Calculated properties

formula & symmetry & system & functional & remark & result \\
\hline
Pt(100)/Ba2SnO4(001) & - & - & r2SCAN+rVV10 & - & minimum distance across the interface d_min 2.17 Å; interfacial dipole energy 3.71 eV \\
ScNi2(100)/CdCl2(0001) & - & - & r2SCAN+rVV10 & - & minimum distance across the interface d_min 2.36 Å; interfacial dipole energy 0.197 eV \\
film of cubic CdSe(100) on Cu2ZnGeTe4(100), coincidence cell 2 & - & - & r2SCAN+rVV10 with HSE06 band edges & - & band offset VBM(film) − VBM(substrate) -1.18 eV; band offset CBM(film) − CBM(substrate) -0.181 eV \\
TaS2/ML SnSe junction & - & - & r2SCAN+rVV10 with HSE06 band edges & this method failed a lab check: a barrier's change between two contacts, against spectra & electron Schottky barrier 1.55 eV; hole Schottky barrier -0.00712 eV \\
PtSSe/WSSe heterobilayer & - & - & r2SCAN+rVV10 & - & Eb 16.2 meV/Å^2; vdW gap width 3.55 Å; interface dipole potential step 0.0699 eV \\
film of MgF2(110) on BaZnF4(010) & - & - & r2SCAN+rVV10 with HSE06 band edges & - & band offset VBM(film) − VBM(substrate) -0.309 eV; band offset CBM(film) − CBM(substrate) 2.16 eV \\
Pm-3m BaNbO3(110) on R-3m BaGeF6(01-12) & - & - & r2SCAN+rVV10 & this method failed a lab check: work of separation & ideal work of separation 1.13 J/m^2 \\
SrTiO3(100) covered by ZrSi(010) & - & - & r2SCAN+rVV10 with HSE06 band edges & this method failed a lab check: a barrier's change between two metals on one substrate & electron Schottky barrier 0.325 eV; hole Schottky barrier 3.01 eV \\
film of CdSiAs2(110) on Ca3WO6(010) & - & - & r2SCAN+rVV10 with HSE06 band edges & - & band offset VBM(film) − VBM(substrate) 3.27 eV; band offset CBM(film) − CBM(substrate) 0.107 eV \\
P63/mmc Tm(0001) on P63mc GaN(10-10) & - & - & r2SCAN+rVV10 & this method failed a lab check: work of separation & ideal work of separation 3.33 J/m^2 \\
PbHg3CdZn4Sn3O16 & P2, No. 3 & - & HSE & - & calculated smallest direct band-gap energy Eg,dir 1.23 eV; calculated Eg (with SOC) 1.18 eV \\
Al0.5Si0.5O0.39N0.91–4H-SiC interface & - & - & r2SCAN with hybrid band edges & a learned potential made the glass; this method failed a lab check: barrier for electrons & electron barrier height 1.06 eV \\
MgO(100) covered by LiPb(11-20) & - & - & r2SCAN+rVV10 with HSE06 band edges & this method failed a lab check: a barrier's change between two metals on one substrate & electron Schottky barrier 2.88 eV; hole Schottky barrier 3.82 eV \\
Zr2InN(0001)/CaO(100) & - & - & r2SCAN+rVV10 & this method failed a lab check: work of separation & ideal work of separation 0.812 J/m^2 \\
Cr3C2(001)/BaSnO3(110) & - & - & r2SCAN+rVV10 & - & minimum distance across the interface d_min 1.83 Å; interfacial dipole energy 0.330 eV \\
Co(0001) deposited on SrMoO4(112) & - & - & r2SCAN+rVV10 & this method failed a lab check: a work of adhesion's change between two substrates & ideal work of separation 0.890 J/m^2; interfacial work of adhesion (bounded above by 2γ of the metal) 0.889 J/m^2; contact angle θ 131 ° \\
interface of InGaP (In content 18.75%) with ZnSSe (Se content 50%) (substrate: In0.125Ga0.875P(110)) & - & - & HSE06+SOC & this method failed a lab check: barrier for electrons & band offset CBM(second layer) − CBM(first layer) -0.0758 eV \\
NbIr3(100)/Nb3Sn(100) & - & - & r2SCAN+rVV10 & - & ideal work of separation 5.16 J/m^2; minimum distance across the interface d_min 2.65 Å; contact potential difference 0.876 eV \\
film of SrO(100) on TaON(100) & - & - & r2SCAN+rVV10 with HSE06 band edges & - & band offset VBM(film) − VBM(substrate) 1.42 eV; band offset CBM(film) − CBM(substrate) 3.11 eV \\
Cmcm Pd3S(001) on Imma MgB7(011) & - & - & r2SCAN+rVV10 with HSE06 band edges & this method failed a lab check: a barrier's change between two metals on one substrate & electron Schottky barrier 1.26 eV; hole Schottky barrier 0.894 eV \\
HfO(OH)2 & P21/c, No. 14 & - & r²SCAN & - & incompressibility 90 GPa \\
barium strontium oxide (Ba3SrO4) & Pm-3m, No. 221 & (310) facet & r²SCAN & - & surface energy 0.6 J/m^2 \\
Ba7SrPb4Ti4O24 & P-43m, No. 215 & - & r²SCAN & - & volumetric mass density 7.25 g cm⁻³; signed distance to the hull of all other phases (positive above) 16 meV per atom; cohesive energy (E_coh) 5.51 eV per atom \\
Au on InGaAs2(001) & - & - & r2SCAN with HSE06 band edges & this method failed a lab check: a barrier's change between two contacts on one III–V crystal; this method failed a lab check: a barrier's change between two nitrides or other such compounds on Si or Ge & electron Schottky barrier 0.137 eV; hole Schottky barrier 0.382 eV \\
I4/mmm WSi2(001) on P63mc AlN(10-10) & - & - & r2SCAN+rVV10 & this method failed a lab check: work of separation & ideal work of separation 2.73 J/m^2 \\
B6P(10-11) covered by RuAl(110) & - & - & r2SCAN+rVV10 with HSE06 band edges & this method failed a lab check: a barrier's change between two metals on one substrate & electron Schottky barrier 2.11 eV; hole Schottky barrier 1.09 eV \\
Ni(100)/ML WSe2 junction & - & - & r2SCAN+rVV10 with HSE06 band edges & this method failed a lab check: a barrier's change between two contacts, against spectra & electron Schottky barrier 0.846 eV; hole Schottky barrier 0.903 eV \\
Pm-3m KMgF3(100) on C2/m Al2O3(100) & - & - & r2SCAN+rVV10 & - & ideal work of separation 1.54 J/m^2; minimum distance across the interface d_min 1.96 Å; interfacial dipole energy -1.06 eV \\
zirconium aluminum oxide (Zr6Al2O) & Fm-3m, No. 225 & - & r²SCAN & - & formation energy per atom -0.9 eV per atom \\
Pm-3m RuAl(110) on Pm-3m BaZrO3(110), fit 2 & - & - & r2SCAN+rVV10 with HSE06 band edges & this method failed a lab check: a barrier's change between two metals on one substrate & electron Schottky barrier 0.721 eV; hole Schottky barrier 3.96 eV \\
Mg2Zn2InNS4 & Pca21, No. 29 & - & r²SCAN & - & incompressibility 79 GPa \\
film of SnF4(001) on cubic CdS(100) & - & - & r2SCAN+rVV10 with HSE06 band edges & - & band offset VBM(film) − VBM(substrate) -2.99 eV; band offset CBM(film) − CBM(substrate) 0.447 eV \\